Simulation summary

r²SCAN+rVV10 gives Sr<sub>2</sub>InN (Cmcm) a density of 4.92 g/cm³, an energy above competing phases of 20 meV/atom, a cohesive energy of 3.52 eV/atom and a states at Fermi level of 0.37 per eV per atom.
r²SCAN+rVV10 gives Rb<sub>2</sub>AgAs (Cmcm) a density of 4.58 g/cm³, an energy above competing phases of -34 meV/atom and a cohesive energy of 2.44 eV/atom.